DFT results

r²SCAN ΔSCF on r²SCAN+rVV10 geometries predicts that an F atom (bonded to 2 Hf of the surface) of reacted XeF2 (split into Xe (with no bond to the surface) and 2 × F (on Hf)) on hydroxylated monoclinic HfO2(001), with 7.6 bridging OH per nm² (coverage 0.95 per nm²) (remark: its lab check passed, but had no case like this; other products may be lower) has a F 1s core-level binding energy (CLBE, from the surface's pre-adsorption vacuum level, aligned to one measured peak) of 690.47 eV.